Computed values

bare rutile SnO2(110), etch step CCl4(g) → CCl3 (near the surface, with no covalent bond to it) + Cl (on 1 Sn), where the CCl3 is held as a cation (CCl4 breaking its C-Cl bond), 1.29 nm² cell
functional: HSE06-D3(BJ)//r²SCAN+rVV10
remark: not checked against measurements; sensitive to the slab's thickness; the product is barely a minimum
reaction energy from separated reactants to product: -0.37 eV

CH2CHCH2* dissociation to CH2CHCH* and H* on the Al/Rh-terminated RhAl(110) surface at a preadsorbed Al(CH3) coverage of 4.0 nm⁻², 1.01 nm² cell
functional: RPBE//rev-vdW-DF2
remark: not checked against measurements
ΔEr (each adsorbed species calculated separately): 0.69 eV

SiCl2N(CH3)2* → N(CH3)2* + SiCl2* on the Si-terminated HfSi(210) surface (b < c < a)
functional: optB88-vdW//rev-vdW-DF2
remark: not checked against measurements
ΔEr (each adsorbed species calculated separately): 0.39 eV

the reaction CH3C(CH2)(CH3)NH2* → CH3C(CH2)2NH2* + H* on Pt(111)
functional: rev-vdW-DF2
remark: not checked against measurements
ΔEr (each adsorbed species calculated separately): -0.30 eV